- La$_5$AlS$_4$ [I4/m]: r2SCAN+rVV10 formation energy -2.00 eV/atom
- Cr$_2$SeSBr$_2$ [Pmm2]: r2SCAN+rVV10 formation energy -0.99 eV/atom